Calculated properties

Q: What does DFT (PBEsol) give for VCrFe (P4/nmm)?
A: The lattice constant a is 2.852 Å, the lattice constant c is 8.470 Å, the density is 7.654 g/cm³ and the mean distance to the nearest neighbour is 2.428 Å.